Simulation summary

With DFT (r2SCAN), we obtain for CuO<sub>8</sub>Ta<sub>3</sub> in C2/c, monoclinic a net spin moment of 0.0 μB/atom.